GGA-PBEsol predicts that Co<sub>2</sub>Cr<sub>2</sub>VNb<sub>3</sub> in #25 has a density of states within about 0.4 eV of the Fermi energy of 0.959 states/eV per atom and a total energy with respect to the I4mm-ordered phase of -16.35 meV/atom.
DFT-LDA predicts that TiZnCu<sub>2</sub>S<sub>2</sub>Se<sub>2</sub> in #39 has a density of states within about 0.4 eV of the Fermi energy of 0.466 states/eV per atom.
OFR2 predicts that In<sub>3</sub>AsSb<sub>2</sub> in #164 (+1.6% uniaxial strain along [0001], other dimensions held) has a density of states within about 0.4 eV of the Fermi energy of 0.536 states/eV per atom.
rVV10 predicts that C<sub>20</sub>H<sub>20</sub>F<sub>6</sub>O<sub>4</sub>PS<sub>12</sub> in #2 (-0.75% uniaxial strain along [010]) has a density of states within about 0.4 eV of the Fermi energy of 0.067 states/eV per atom.
GGA-PBEsol gives MnAgI<sub>4</sub> in #5 (remark: not the ground state) a density of states within about 0.4 eV of the Fermi energy of 0.627 states/eV per atom and a max. atomic spin moment m<sub>s</sub> of 3.769 Bohr magnetons.
MS-B86bl gives Sn<sub>3</sub>Hf<sub>2</sub>Te<sub>10</sub> in #164 a density of states within about 0.4 eV of the Fermi energy of 0.357 states/eV per atom.
r2SCAN+D3(BJ) predicts that Ti<sub>10</sub>B<sub>5</sub>CSi<sub>4</sub> in #6 (+1% uniaxial strain along [100]) has a density of states within about 0.4 eV of the Fermi energy of 0.432 states/eV per atom, an E<sub>strain</sub> of 0.585 meV/atom and a uniaxial tensile stress (negative in compression) of 1.769 GPa.
BEEF-vdW gives Fe<sub>2</sub>Ta<sub>2</sub>LaSr<sub>3</sub>O<sub>12</sub> in #1 (no spin) a density of states within about 0.4 eV of the Fermi energy of 0.537 states/eV per atom.